Ge4S2TeSe (Pm), neutral Ge-on-Se antisite, 32-atom cell
functional: rVV10
avg. 1NN radial relaxation around the defect (+ outward, − inward): 0.054 angstrom
maximum displacement of a host atom from its unrelaxed position: 0.153 angstrom

Ru3Ta (Pm-3m, #221), Vac_Ru^×, supercell of 32 atoms
functional: PBE
avg. 1NN radial relaxation around the defect (+ outward, − inward): -0.018 angstrom
maximum displacement of a host atom from its unrelaxed position: 0.032 angstrom

Pb2SSe (R-3m, #166), Vac_S^×, +1.5% equibiaxial strain in (0001) ∥ cubic {111}, supercell size: 28 atoms
functional: PBEsol
avg. 1NN radial relaxation around the defect (+ outward, − inward): -0.012 angstrom
maximum displacement of a host atom from its unrelaxed position: 0.072 angstrom

SSe2Te2Zn5 (Cm, #8), Se_Te^× (site 1 of 2), supercell of 30 atoms
functional: PBEsol
avg. 1NN radial relaxation around the defect (+ outward, − inward): -0.133 angstrom
maximum displacement of a host atom from its unrelaxed position: 0.162 angstrom

cesium hexaiodohafnate (Cs2HfI6) (Fm-3m, #225), Vac_Cs^×, supercell of 36 atoms
functional: PBE
avg. 1NN radial relaxation around the defect (+ outward, − inward): 0.037 angstrom
maximum displacement of a host atom from its unrelaxed position: 0.039 angstrom

Cd3S3Se2Zn2 (Cm, #8), Vac_Cd^× (site 1 of 3), supercell of 30 atoms
functional: r2SCAN
avg. 1NN radial relaxation around the defect (+ outward, − inward): -0.130 angstrom
maximum displacement of a host atom from its unrelaxed position: 0.134 angstrom

Al3InN4 (P3m1, #156), Vac_In^×, supercell of 32 atoms
functional: PBEsol
avg. 1NN radial relaxation around the defect (+ outward, − inward): 0.062 angstrom
maximum displacement of a host atom from its unrelaxed position: 0.192 angstrom

CdHgBe3Se5 (Imm2), neutral Se-on-Hg antisite, 50-atom cell
functional: PBE
avg. 1NN radial relaxation around the defect (+ outward, − inward): 0.060 angstrom
maximum displacement of a host atom from its unrelaxed position: 0.335 angstrom

GeSi (R-3m, #166), Vac_Ge^×, supercell of 64 atoms
functional: PBEsol
avg. 1NN radial relaxation around the defect (+ outward, − inward): -0.327 angstrom
maximum displacement of a host atom from its unrelaxed position: 0.330 angstrom

Cu2NiZn (P4/mmm, #123), Vac_Cu^×, 32-atom supercell at -1.6% (001) epitaxial strain
functional: PBEsol
avg. 1NN radial relaxation around the defect (+ outward, − inward): -0.032 angstrom
maximum displacement of a host atom from its unrelaxed position: 0.069 angstrom

InGaSe2 (P-6m2), neutral Se vacancy (next to 3 Ga), 32-atom cell
functional: PBE+D3(BJ)
avg. 1NN radial relaxation around the defect (+ outward, − inward): -0.115 angstrom
maximum displacement of a host atom from its unrelaxed position: 0.425 angstrom

InGaAl2O6 (R3), neutral In vacancy, 40-atom cell
functional: PBEsol
avg. 1NN radial relaxation around the defect (+ outward, − inward): 0.105 angstrom
maximum displacement of a host atom from its unrelaxed position: 0.210 angstrom

Ge7Si4Sn (P3m1, #156), Vac_Si^× (site 3 of 4), supercell of 48 atoms
functional: PBEsol
avg. 1NN radial relaxation around the defect (+ outward, − inward): -0.496 angstrom
maximum displacement of a host atom from its unrelaxed position: 1.897 angstrom

Hf2O8TiV (Cmm2, #35), Va_O^× (site 2 of 4), supercell of 24 atoms
functional: PBEsol
avg. 1NN radial relaxation around the defect (+ outward, − inward): 0.305 angstrom
maximum displacement of a host atom from its unrelaxed position: 0.378 angstrom

Ag4SeTe (Pc, #7), Se_Te^×, supercell of 24 atoms
functional: PBEsol
avg. 1NN radial relaxation around the defect (+ outward, − inward): -0.056 angstrom
maximum displacement of a host atom from its unrelaxed position: 0.175 angstrom

As3In4Sb (P-43m, #215), Vac_As^×, supercell of 32 atoms
functional: PBEsol
avg. 1NN radial relaxation around the defect (+ outward, − inward): -0.363 angstrom
maximum displacement of a host atom from its unrelaxed position: 0.590 angstrom

GeMg2O6Sn (R3, #146), Vac_Ge^×, supercell of 40 atoms
functional: PBEsol
avg. 1NN radial relaxation around the defect (+ outward, − inward): 0.270 angstrom
maximum displacement of a host atom from its unrelaxed position: 0.297 angstrom

MoReSn2S8 (P3m1), neutral Sn vacancy (site 1 of 2), 36-atom cell
functional: PBE+D3(BJ)
avg. 1NN radial relaxation around the defect (+ outward, − inward): -0.171 angstrom
maximum displacement of a host atom from its unrelaxed position: 0.283 angstrom

CNNb2 (R-3m, #166), Vac_C^×, supercell of 28 atoms
functional: PBEsol
avg. 1NN radial relaxation around the defect (+ outward, − inward): 0.011 angstrom
maximum displacement of a host atom from its unrelaxed position: 0.045 angstrom

potassium trichlorocadmate (KCdCl3) (Pm-3m, #221), Vac_Cl^×, supercell of 40 atoms
functional: PBEsol
avg. 1NN radial relaxation around the defect (+ outward, − inward): 0.064 angstrom
maximum displacement of a host atom from its unrelaxed position: 0.429 angstrom

MoS5Se5W4 (Cm, #8), S_Se^× (site 4 of 5), supercell of 30 atoms
functional: PBE+D3(BJ)
avg. 1NN radial relaxation around the defect (+ outward, − inward): -0.005 angstrom
maximum displacement of a host atom from its unrelaxed position: 0.046 angstrom

ZnIn2S4 (Fd-3m), neutral In vacancy, 28-atom cell
functional: LDA
avg. 1NN radial relaxation around the defect (+ outward, − inward): -0.112 angstrom
maximum displacement of a host atom from its unrelaxed position: 0.256 angstrom

CuPt-ordered AlInP2 (R3m, #160), Vac_P^× (next to 3 Al and 1 In), supercell of 28 atoms
functional: PBEsol
avg. 1NN radial relaxation around the defect (+ outward, − inward): -0.136 angstrom
maximum displacement of a host atom from its unrelaxed position: 0.883 angstrom

HfSi8Ti2Zr (C222, #21), Vac_Ti^×, supercell of 36 atoms
functional: PBEsol
avg. 1NN radial relaxation around the defect (+ outward, − inward): 0.000 angstrom
maximum displacement of a host atom from its unrelaxed position: 0.081 angstrom